First-principles data

formula, system, method, remark, mean d(M–O_4c) on the lower-E_vac face [Å], average Bader charge QB of oxygen with 4 neighbouring cations at the face where the vacuum level is lower [e], mean length of the bonds from μ_2-OH to cations on the lower-vacuum-level face [Å], mean q_Bader of OH bound to 2 cations (face with lower E_vac) [e], mean bond distance of H2O attached to 1 cation on the side with the lower vacuum level [Å], average partial charge (Bader) on H2O attached to 1 cation on the face where the vacuum level is lower [e]
a free-standing (111) film of 5 cation layers cut from monoclinic (P21/c) Hf0.5Zr0.5O2, "Hf and Zr in alternate planes, with 3 HCl taken up on each face per 49 Å² cell", r2SCAN+rVV10, not checked against measurements; sensitive to the arrangement of H, 2.17, -1.33, 2.18, -0.69, 2.19, 0.03